Compound & Space group & Case & Theory & Remark & Result \\
\hline
Fe2Ge & - & (110) slab, thickness ~11 Å, Ru replacing the outermost Fe atoms & GGA-PBEsol & - & work function Φ 4.53 eV \\
Ni2As & #225 & Fe_{Ni}, 1-in-16 replacement & mBEEF & - & maximum local spin moment 2.062 μ_B \\
CdAl2S3Se & #1 & S_{Se}^0, periodic cell with 35 atoms & r2SCAN+rVV10 & - & computed largest energy gap near the Fermi level 3.117 eV; computed electronic gap between occupied and empty levels 3.117 eV \\
IrAgCu6 & #123 & Cu_{Ir}^0, 32-atom supercell, referenced to the pure elements & r²SCAN & - & energy of formation -0.54 eV \\
LiUN2 & I41/amd & C substituting for N, 1 in 16 & GGA-PBEsol & - & substitutional energy 2.71 eV \\
CaC12 & P6/mmm & - & vdW-DF-C09 & - & enthalpy of formation 0.07 eV atom⁻¹ \\
W3Fe4Ga & Pmmm & - & PET-OMat-S (machine-learned potential) & - & bulk modulus B 201 GPa \\
MgLaNi2As2 & #164 & - & HSE06 & - & density of states within about 0.2 eV of the Fermi energy 0.367 states/eV per atom \\
Ag3Cu2Al3 & #160 & - & HSE06 & - & computed band gap 0.00 eV \\
wurtzite ZnSe & P63mc & Sc substituting for Zn, 1 in 24 & r²SCAN & doubtful: the moment doesn't fit the electron count, so bands are partly filled on this k-mesh & total spin moment per cell 0.750 μ_B; maximum local spin moment 0.467 μ_B \\
FeCoNi8 & #83 & - & MACE-MPA-0 (machine-learned potential) & - & average volume per atom 11.0 A^3/atom \\
BaZnGa & #62 & (0 1 0) facet, 7.3 Å thick & r²SCAN & - & specific surface energy 0.63 J/m2 \\